Simulation summary

(010)-oriented orthorhombic MgVO3 surface in Cmcm, outermost layer O, subsurface MgV, from the bulk band edges | r2SCAN+U | IP: 6.24 eV
monoclinic chromium phosphorus tetrasulfide (CrPS4) in C2/m, (111) surface, outermost layer S, subsurface S and Cr | r2SCAN+rVV10 | outward displacement of the outermost S atoms relative to the slab centre: -0.06 Å
2H-aluminium nitride, Y-on-Al substitution (Y_Al) | DFT-HSE06 | trap level E_t − E_v (+1/0): 0.12 eV | trap depth E_c − E_t (+1/0): 5.48 eV
Sc4SeS2 in R-3m, dilute Mn solute | DFT-r2SCAN (remark: it replaces S) | ΔH_soln (at solute saturation): 0.99 eV | volume difference relative to the pure host: 4.6 Å³ per solute atom | impurity magnetic moment: 3.5 Bohr magnetons
cubic dicesium hexachloroiridate (Cs2IrCl6) in Fm-3m, (110) surface, outermost layer 2 Cl, subsurface Cs2IrCl2 | r2SCAN+rVV10 | calculated surface band gap: 0.12 eV
(100)-oriented orthorhombic SrPdIn2 surface in Cmcm, outermost layer SrPdIn2, subsurface SrPdIn2 | DFT-r2SCAN | outward displacement of the outermost Pd atoms relative to the slab centre: -0.17 Å | outward displacement of the outermost Sr atoms relative to the slab centre: -0.06 Å | outward displacement of the outermost In atoms relative to the slab centre: 0.00 Å
anatase TiO2 in I41/amd, Mg on Ti's site next to N on O's site | DFT-r2SCAN | lowest energy found relative to the nearest-neighbour configuration for defects 3.87 Å apart in charge state -3: -0.45 eV | lowest energy found relative to the nearest-neighbour configuration for defects 4.24 Å apart in charge state -3: -0.47 eV | lowest energy found relative to the nearest-neighbour configuration for defects 4.27 Å apart in charge state -3: -0.47 eV
(102)-oriented tetragonal Mg2AgSn surface in P4/mmm, outermost layer Mg, subsurface AgSn | DFT-r2SCAN | outward displacement of the outermost Mg atoms relative to the slab centre: 0.03 Å
(10-10)-oriented wurtzite indium monoantimonide surface in P63mc, outermost layer InSb, subsurface InSb, from the bulk band edges | r2SCAN+rVV10 | EA: 4.53 eV [expt.: InSb (F-43m): electron affinity 4.6 eV]
tetragonal sodium tetrahydridoborate in P42/nmc, small hole polaron | DFT-r2SCAN | E_ST: 1.46 eV | energy level above the valence band maximum: 3.78 eV | lattice deformation energy: 2.32 eV | hopping barrier: 0.11 eV
ZrS3 in Cmcm | r2SCAN+rVV10 | E_exf: 17.3 meV/Å² | exfoliation energy E_exf: 40 meV per atom | exfoliation energy from a more stable stacking: 20.3 meV/Å² | IE (monolayer): 6.31 eV
monoclinic RuPS in P21/c, P vacancy (V_P), in the growth that favours it most | r2SCAN with HSE06 band edges (remark: further charges may be stable) | defect formation energy at mid-gap: 2.56 eV
triclinic Bi4V2O11 in P-1, interstitial H atom (H_i) | r2SCAN with HSE06 band edges | N_unpaired (q = +1): 0.00 | N_unpaired (q = 0): 1
trigonal ordered Hg0.5Cd0.5Te in P3m1, Cd self-interstitial (Cd_i), in the growth that favours it most | r2SCAN+rVV10 with HSE06 band edges (remark: further charges may be stable) | ΔE_f(q = +2) with the Fermi energy at the VBM: 0.48 eV
(001)-oriented orthorhombic W3CoB3 surface in Cmcm, outermost layer half a plane of Co, subsurface WB | DFT-r2SCAN | outward displacement of the outermost Co atoms relative to the slab centre: -0.19 Å
Mg2Pt5Ga in Pbam, neutral Pt vacancy, site 2b at 0 0 0.5, Pt-rich | DFT-r2SCAN | energy of formation with atoms fixed at their unrelaxed positions: 1.59 eV | ΔM_tot: 0.0 Bohr magnetons
monoclinic MgAlO(PO4) in P21/c, (010) surface, outermost layer O, subsurface O and AlO, from the bulk band edges | DFT-r2SCAN | EA: 2.63 eV
WMoSe4 in P-6m2, W vacancy, in the growth that favours it most | r2SCAN+rVV10 with HSE06 band edges (remark: further charges may be stable) | ΔE_f(q = +2) with the Fermi energy at the VBM: 3.94 eV | ΔE_f(q = +1) with the Fermi energy at the VBM: 3.37 eV | ΔE_f(q = 0) with the Fermi energy at the VBM: 3.42 eV | ΔE_f(q = -1) with the Fermi energy at the VBM: 4.01 eV | ΔE_f(q = -2) with the Fermi energy at the VBM: 5.04 eV
(101)-oriented tetragonal V2CrGe surface in P42/mmc, outermost layer 2 Ge, subsurface VCr | DFT-r2SCAN | electron work function: 4.86 eV
monoclinic lithium propanoate (C3H5LiO2) in P21/c | r2SCAN+rVV10 | E_exf: 9.9 meV/Å² | exfoliation energy E_exf: 9 meV per atom | IE (monolayer): 6.42 eV | monolayer electron affinity: 0.73 eV | overall nucleus-to-nucleus thickness of the 2D sheet: 8.45 Å
orthorhombic BaTe2O6 in Cmcm, small electron polaron | DFT-r2SCAN | E_ST: 0.53 eV | trap level below the conduction band edge: 1.75 eV | lattice deformation energy: 1.22 eV | hopping barrier: 0.21 eV
(110)-oriented cubic Ta3Ni2Si surface in Fd-3m, outermost layer Ni, subsurface 2 Ta and, on the other side, outermost layer Ta2Ni2Si, subsurface Ni | DFT-r2SCAN | avg. surface energy γ_s: 2.78 J/m^2 | isotropic part of the mean tensile surface stress: 2.5 N/m
monoclinic Cu2Ga2SeS3 in C2, N-on-S substitution (N_S), site 2b at 0 0.24 0.5 | DD-RSH-CAM (remark: further charges may be stable) | trap level E_t − E_v (0/-1): 1.15 eV | trap depth E_c − E_t (0/-1): 1.37 eV
(001)-oriented monoclinic La3Co2Ga3 surface in C2/m, outermost layer half a plane of Ga, subsurface La | DFT-r2SCAN | surface energy per unit area: 0.91 J/m^2